Computed values

Formula  Space group  System  Method  Remark  Result
amorphous In-Zn oxide (In:Zn = 1:2)  -  Zn atom (bonded to 4 O at 1.97 to 2.00 Å), defect-free, quenched sample 5  HSE06 on r²SCAN geometries  such values missed their lab check; a learned potential made the glass  ⁶⁷Zn NQCC (C_Q) 17.0 MHz
RuAl  Pm-3m  random substitution of aluminum by tantalum, 6.1 per 100 lattice sites, or 12% of the Al sites  DFT-PBEsol  -  typical Ta–Ta NN distance 3.86 Å; typical separation of Ta from its nearest Al neighbour 2.97 Å; typical separation of Ta from its nearest Ru neighbour 2.59 Å; typical Al–Al NN distance 2.96 Å; typical separation of Al from its nearest Ru neighbour 2.57 Å; typical Ru–Ru NN distance 2.96 Å